Simulation summary

DFT (PBEsol) gives H12CrP4Cl2I [C2/m, #12] an avg. NN distance at the P site (3 neighbors) of 1.432 angstrom. DFT (PBEsol) predicts that In2GaAlSb4 [P3m1, #156] (+2.4% (0001) biaxial strain) has a minimum optical phonon frequency ω_min at the Γ point (imaginary modes negative) of 27.84 cm⁻¹. PBE0@PBE gives SrZrO3 (strontium zirconium trioxide) [P4mm, #99] (pressure: 6 GPa) a theoretical lowest direct band-gap energy E_dir of 6.332 eV. rev-vdW-DF2 predicts that SnGe3Se4 [Pm] (-2% uniaxial strain along [100]) has an electron effective mass m* of 0.22 m₀.